First-principles data

Task: estimate the rev-vdW-DF2//r2SCAN+rVV10 result for the etch step (*O)3Si(OH) + H2O(g) → (*O)2Si(OH)2 + *OH (H2O breaking the Si-O back bond, with a neighbouring group of the surface as the proton's relay) on amorphous SiO2 with 1.4 free OH per nm² (at the Si that starts bonded to O at 1.62, O at 1.64, O at 1.64 and O at 1.66 Å, whose 1.64 Å bond breaks, 1.45 nm² cell) (remark: not checked against measurements; one patch of a glass that a learned potential made; one site of one small amorphous model; the surface is metastable, as it has a lower form).
Answer: adsorption energy before reaction (negative if bound) -0.97 eV and reaction energy (from the separated reactants to the product, at the best site found) -1.70 eV

Task: estimate the ωB97M-V//r2SCAN+rVV10 result for the etch step (*Ge)(*GeH)GeBr2 + Br2(g) → (*GeH)GeBr3 + *GeBr (Br2 breaking the Ge-Ge back bond; once the site has reacted with 1 HBr) on Ge(110), with one H on each top Ge atom (1.36 nm² cell) (remark: not checked against measurements).
Answer: adsorption energy before reaction (negative if bound) -0.33 eV and reaction energy (from the separated reactants to the product) -3.12 eV